Computed values

Formula & Space group & Method & Phonon energy at 50% accumulation of the 77 K electrical resistivity [meV] \\
\hline
Ti7TaN8 & Fm-3m & DFT (r2SCAN) & 21 \\
Nb2MoSn & P42/mmc & PBEsol + SOC & 20 \\
Co3Al3Si4 & Im-3m & DFT (r2SCAN) & 15 \\
PdAuBi2 & P-3m1 & DFT (r2SCAN) & 6.7 \\